DFT results

orthorhombic Co2Fe2NbZr (Imm2, #44) was studied in PBEsol+DMFT, where its largest lasting moment of a d shell in the paramagnet equals 0.698 μB, its largest instantaneous moment of a d shell equals 1.930 μB and its mass enhancement of the quasiparticles equals 1.670. a tetragonal AlIn2As2Sb(100) slab (I-4m2, #119) (8.6 Å thick) was studied in HSE, where its surface energy equals 0.52 J/m². trigonal PdCo2La6 (P-31m, #162) was studied in PET-OMat-S (machine-learned potential), where its volume equals 32.6 Å³ per atom. an orthorhombic TlCO2H(001) slab (Pnna, #52) (8.7 Å thick) was studied in SevenNet-l3i5 (machine-learned potential), where its surface energy equals 0.17 J/m². rhombohedral lithium antimonate (R-3c, #167) was studied in HISS, where its calculated smallest direct gap equals 4.990 eV. Within HISS+SOC, a monoclinic ordered Ga1.5Al0.5NAs(010) slab (Cm, #8) (3.5 Å thick) is found to have a calculated smallest direct gap of 3.413 eV. a tetragonal RhNbZr2(110) slab (P4/mmm, #123) (11.6 Å thick) was studied in OFR2, where its calculated band gap equals 0.00 eV. The (010) surface of V5Ru6Zn (Cmmm) (6.3 Å film) was studied in HSE (remark: doubtful: it includes the strain energy of another functional's geometry), where its surface energy equals 3.07 J/m². An I(Te) center (site 2 of 3) in monoclinic Sb4Te3 (C2/m, #12) (1/18 substitution) was studied in r²SCAN (remark: doubtful: it includes the strain energy of another functional's geometry), where its substitution energy equals 0.12 eV. Within r²SCAN, a monoclinic TiWSiGe3(100) slab (C2, #5) (10.5 Å thick) is found to have a density of states within about 0.2 eV of the Fermi level of 0.456 states/eV per atom. The (110) surface of Y2PdGa (Fm-3m) (12.4 Å film) was studied in HSE (remark: doubtful: it includes the strain energy of another functional's geometry), where its surface energy equals 1.05 J/m². The (100) surface of BaCa (P4/nmm) (14.0 Å film) was studied in r²SCAN, where its density of states within about 0.2 eV of the Fermi level equals 1.270 states/eV per atom. Within GGA-PBEsol, a C(N) center (site 7 of 8) in tetragonal Cr3Ti5N8 (P4mm, #99) (dopant: C, 12.5%) is found to have a density of states within about 0.4 eV of the Fermi level of 0.526 states/eV per atom, a spin polarisation near the Fermi level of 6.78 %, a net spin moment of the cell of 4.716 μB and a largest spin moment on one atom of 1.962 μB. A neutral Ru(i) center in rhombohedral RuLa2Si (R3m, #160) (vs. pure elements, 28 atoms/cell) was studied in PET-MAD-S 1.6 (machine-learned potential), where its formation energy equals 0.13 eV. The (110) surface of NbN (I41md) (4.1 Å film) was studied in MACE-MPA-0+D3(BJ) (machine-learned potential), where its surface energy equals 3.23 J/m². an antifluorite magnesium silicide(111) slab (3.7 Å thick) was studied in DFT-LDA, where its calculated smallest direct gap equals 1.056 eV. Experimentally, bulk Mg2Si (Fm-3m) has a smallest direct gap of 2.17 eV.